Computed values

| formula | system | functional | remark | result |
|---|---|---|---|---|
| (101) surface of α-cristobalite SiO2 with 4.9 Q³ silanols/nm² | band of the bend of OH bonded to Si and Sn (one mode per cell) at the reacting site after the step Sn-O-H* + HfCl4 → Sn-O-HfCl3* + HCl (earlier: SnCl4 binds at O-H and loses Cl as HCl, then H2O replaces the grafted group's Cl with OH, releasing HCl (three times)), simulation cell of 1.6 nm² | r2SCAN+rVV10 | such values missed their lab check in r2SCAN+rVV10; the product may have lower forms | harmonic normal-mode frequency 1138 cm-1; harmonic wavenumber with deuterium substituted for hydrogen 878 cm-1 |
| aqueous cleavage of the Si-O bond of Si(OH)-O at a corner of the prism Si6O9, on the edge between its two triangles, whose other corners bear H (a cluster model of SiO2) by water (helped by H3PO4) | associative pathway, 3 additional explicit waters, etchant concentration 1 mol/L | PBE0-D3(BJ)/SMD//B3LYP-D4 | this method missed its lab check | G(product complex) − G(separated reactants) at 25 °C 17.2 kJ mol⁻¹ |